cubic TiMnCoPt intermetallic (F-43m) by r2SCAN -> Ti-3d N(E_F) per eV per Ti atom 0.89, Mn-3d N(E_F) per eV per Mn atom 0.13, Co-3d N(E_F) per eV per Co atom 0.11, Pt-5d N(E_F) per eV per Pt atom 0.12